Calculated properties

1. cubic ThPa3Co4Sn4 (#215): r²SCAN line resistivity at 8 nm linewidth and 300 K (square cross-section, r2SCAN) 243.4 μΩ-cm
2. Sc2CO (P4/mmm): r²SCAN line resistivity at 8 nm linewidth and 300 K (square cross-section, r2SCAN) 45.6 μΩ-cm
3. ScRh2Tl (Fm-3m): r²SCAN line resistivity at 8 nm linewidth and 300 K (square cross-section, r2SCAN) 57.7 μΩ-cm
4. trigonal YAuSiH (#164): r²SCAN line resistivity at 8 nm linewidth and 300 K (square cross-section, r2SCAN) 61.6 μΩ-cm
5. hexagonal YAuSi (#187): r²SCAN line resistivity at 8 nm linewidth and 300 K (square cross-section, r2SCAN) 46.9 μΩ-cm
6. rock-salt YAs (Fm-3m): r²SCAN line resistivity at 8 nm linewidth and 300 K (square cross-section, r2SCAN) 132.9 μΩ-cm, electron–phonon resistivity ρe-ph at room temperature times mass density 196.2 μΩ cm g/cm³
7. trigonal PtTeSe (#156): r²SCAN line resistivity at 8 nm linewidth and 300 K (square cross-section, r2SCAN) 88.1 μΩ-cm
8. Pd5ZnSe (P4/mmm): r²SCAN line resistivity at 8 nm linewidth and 300 K (square cross-section, r2SCAN) 46.7 μΩ-cm